a-B₀.₉Dy₀.₁O₁.₅ on 4H-SiC
functional: dielectric-dependent PBE0
remark: a learned potential made the glass; 4f levels left out
computed electronic band gap of the insulating layer: 9.253 eV

amorphous Hf2La2O7 on GaN
functional: dielectric-dependent PBE0
remark: a learned potential made the glass
computed electronic band gap of the insulating layer: 5.766 eV

a-Hf₀.₆Be₀.₄O₁.₆ on GaN
functional: dielectric-dependent PBE0
remark: a learned potential made the glass
computed electronic band gap of the insulating layer: 6.321 eV

a-B₀.₅Si₀.₅O₁.₅N₀.₁₇ on GaN
functional: dielectric-dependent PBE0
remark: a learned potential made the glass
computed electronic band gap of the insulating layer: 8.779 eV

a-Ta₂O₅ on Si
functional: dielectric-dependent PBE0
remark: a learned potential made the glass; this method failed its lab check
computed electronic band gap of the insulating layer: 5.679 eV

amorphous Ge0.8Si0.2O1.22N0.52 on monolayer MoS2
functional: dielectric-dependent PBE0
remark: a learned potential made the glass; this method failed its lab check
computed electronic band gap of the insulating layer: 4.950 eV

a-Ga₀.₉In₀.₁O₁.₅ on Si
functional: dielectric-dependent PBE0
remark: a learned potential made the glass; this method failed its lab check
computed electronic band gap of the insulating layer: 4.327 eV